{"formula": "IrSi64", "sg": "P-43m", "xc": "DFT-r2SCAN", "Ir-5d N(E_F) per eV per Ir atom": 2.03, "Si-3p N(E_F) per eV per Si atom": 0.077}
{"formula": "Pd8Ge2Bi", "sg": "C2/m", "xc": "DFT-r2SCAN", "Pd-4d N(E_F) per eV per Pd atom": 0.27, "Ge-4s N(E_F) per eV per Ge atom": 0.081, "Ge-4p N(E_F) per eV per Ge atom": 0.38, "Bi-6s N(E_F) per eV per Bi atom": 0.076, "Bi-6p N(E_F) per eV per Bi atom": 0.47}
{"formula": "Ti12PtSn3", "sg": "Pmmm", "xc": "DFT-r2SCAN", "Ti-3d N(E_F) per eV per Ti atom": 0.88, "Pt-5d N(E_F) per eV per Pt atom": 0.10, "Sn-5s N(E_F) per eV per Sn atom": 0.012, "Sn-5p N(E_F) per eV per Sn atom": 0.13}
{"formula": "ScMg3Rh4", "sg": "R-3m", "xc": "DFT-r2SCAN", "Sc-3d N(E_F) per eV per Sc atom": 0.23, "Rh-4d N(E_F) per eV per Rh atom": 0.50}
{"formula": "Ag5Ga3", "sg": "Immm", "xc": "DFT-r2SCAN", "Ag-4d N(E_F) per eV per Ag atom": 0.040, "Ga-4s N(E_F) per eV per Ga atom": 0.075, "Ga-4p N(E_F) per eV per Ga atom": 0.31}
{"formula": "Ba2YZn6", "sg": "P6/mmm", "xc": "DFT-r2SCAN", "Ba-5d N(E_F) per eV per Ba atom": 1.21, "Y-4d N(E_F) per eV per Y atom": 1.68, "Zn-3d N(E_F) per eV per Zn atom": 0.008}
{"formula": "Ca2Ni5Ga4", "sg": "Fmmm", "xc": "DFT-r2SCAN", "Ca-3d N(E_F) per eV per Ca atom": 0.21, "Ni-3d N(E_F) per eV per Ni atom": 0.44, "Ga-4s N(E_F) per eV per Ga atom": 0.046, "Ga-4p N(E_F) per eV per Ga atom": 0.37}
{"formula": "Ta6Cu8Be15", "sg": "Fm-3m", "xc": "DFT-r2SCAN", "Ta-5d N(E_F) per eV per Ta atom": 0.48, "Cu-3d N(E_F) per eV per Cu atom": 0.084}